Computed values

1. Pb4SSe3(110) (space group P4/mmm), 12.1 Å film: HSE (remark: doubtful: the k-points may have missed a band edge, or a crossing of bands) E_vac − E_VBM 4.7 eV
2. GaAl4As3Sb2 (space group R3m): GGA-PBEsol E_form -0.2 eV atom⁻¹
3. TiWMoNi (space group F-43m): EAM (force field) aggregate compressional wave velocity VP 5.254 km s⁻¹, transverse sound velocity vt of the polycrystalline aggregate 2.672 km s⁻¹, Debye temperature ΘD from the average sound velocity 359.2 K
4. 2H-WTe2, 2D sheet, 1 layer: SCAN E_vac − E_VBM 4.8 eV
5. In2GaAlSb4(11-20) (space group R3m), 9.1 Å film: revPBE E_vac − E_VBM 4.5 eV
6. Zr3Co2Ni2Si5 (space group Pmm2), iron replacing cobalt (next to 6 Si and 2 Zr), 1 in 4: GGA-PBE (remark: doubtful: the average over energy may be far from the value at the Fermi level itself, and can even change the other way) density of states within about 0.4 eV of the Fermi energy 0.400 states/eV per atom
7. AgInTe2(11-20) (space group R3m), 6.9 Å film: GGA-PBEsol E_vac − E_CBM 4.7 eV
8. Pt2Pd2Se4Te3S, 2D sheet: MS2 (remark: doubtful: it includes the strain energy of another functional's geometry) E_form -0.2 eV atom⁻¹
9. SrIrO3 (space group Cmcm): GGA-PBEsol (remark: doubtful: it includes the strain energy of another functional's geometry) E_form -1.7 eV atom⁻¹
10. MoSi2-type Au2Al(001) (space group I4/mmm), 8.7 Å film: GGA-PBEsol surface energy per unit area 1.5 J m-2
11. WMoO6 (space group P4mm), Ta substituting for W, 1 in 4: GGA-PBEsol computed largest gap near EF 0.473 eV, computed gap between the highest occupied and lowest unoccupied levels 0.000 eV
12. Mn2FeNi (space group P4mm): PET-OMat-S (machine-learned potential) compression modulus 108 GPa